First-principles data

formula  symmetry  case  theory  remark  result
Sr15CdSn16O48  I-42m  -  HSE  -  theoretical band gap with spin-orbit coupling 3.48 eV; density 6.47 g/cm³; energy above competing phases 9 meV/atom
low-temperature germanium disulfide  Fdd2  bromine interstitial (Brᵢ)  the study of a defect (r²SCAN, against HSE06's band edges)  -  defect's formation energy in mid-gap, under the growth that favours it 2.09 eV; interstitial's formation energy in mid-gap, from its element 1.01 eV
Al₃Se₄  R3̄m  -  r²SCAN+rVV10  -  magnetic moment 0.00 μB per atom
Re₂Al  I4/mmm  -  r²SCAN  -  shear modulus 154 GPa; Young's modulus 389 GPa
Mn₂VO₅  C2/c  -  r²SCAN+U  -  density 4.06 g/cm³; energy above competing phases 35 meV/atom
ordered Zr₀.₅Ti₀.₅B  Amm2  -  r²SCAN  -  density 5.50 g/cm³; energy above competing phases 80 meV/atom; cohesive energy 6.45 eV/atom; states at Fermi level 0.60 per eV per atom
Ge5Te4S  Imm2  -  HSE  -  theoretical band gap 0.55 eV
La2Pd3Au4  Fmmm  (101) surface  r²SCAN  -  surface energy 1.09 J/m²
ZrSn₄O₁₀  P1̄  -  DD-r²SCANH with spin-orbit coupling  -  excess of the least direct gap over the band gap by DD-r2SCANH 0.00 eV
Hf₂TaSi₂ (221)  P4/mbm  -  r²SCAN  -  work function 4.06 eV
ordered In₀.₇₅Ga₀.₂₅N  Cm  -  r²SCAN  -  shear modulus 65 GPa; Young's modulus 171 GPa
Hf₂CoP  P2₁/m  -  r²SCAN  -  formation energy -0.92 eV per atom
Sr₃Ga₂O₆  R3c  -  r²SCAN+U  -  volume 16.1 Å³ per atom
BiGa₃Nb₁₂O₃₆  Cm  -  r²SCANh  -  volume 12.4 Å³ per atom
LuTiO₃Br  C2/m  -  HSE  -  theoretical least direct gap 4.24 eV; density 6.35 g/cm³; energy above competing phases 4 meV/atom
WRh₇  C2/m  -  r²SCAN  -  mean surface energy of the equilibrium shape 2.42 J/m²; share of the equilibrium shape on its main form of face 33 %; flatness of the equilibrium shape 1.03; elongation of the equilibrium shape 1.01; sphericity of the equilibrium shape 0.93; formation energy of a 5 nm particle 0.164 eV per atom
dysprosium oxide  Ia3̄  niobium atom occupying a dysprosium lattice site (Nb_Dy)  the study of a defect in HSE06 (with r²SCAN's lattice and size correction)  4f levels left out  defect's donor level by HSE06, below the conduction-band bottom 1.21 eV; defect's acceptor level by HSE06, above the valence-band top 4.86 eV; defect's deepest level by HSE06, from the nearer band edge 2.17 eV
Ge₃Te₄  R3̄m  -  optB88-vdW  -  volume 28.3 Å³ per atom
CaCd₇Zn₈Se₈S₈  P1  -  r²SCAN  -  magnetic moment 0.00 μB per atom
ScZr₄N₅ (001)  I4/m  -  the study of adsorption in BEEF-vdW (on RPBE's structures)  -  spread of the adsorption energy of O over BEEF-vdW's ensemble 0.40 eV
Nb4CuSi  P4/mcc  -  r²SCAN+rVV10  -  bulk modulus 197 GPa
YFe₆Ga₆  Immm  -  r²SCAN  -  elongation of the equilibrium shape 1.022; flatness of the equilibrium shape 1; share of the equilibrium shape on its main form of face 23 %; mean surface energy of the equilibrium shape 1.72 J/m²; formation energy of a 5 nm particle -0.084 eV per atom; sphericity of the equilibrium shape 0.95
strontium magnesium tantalate (011̄2)  P3̄m1  -  the study of adsorption in HSE06+D4 (starting from r²SCAN's structures)  -  adsorption energy of OH by HSE06+D4 1.07 eV
Mo₃N₂  Fddd  -  r²SCAN+rVV10  -  volume 11.1 Å³ per atom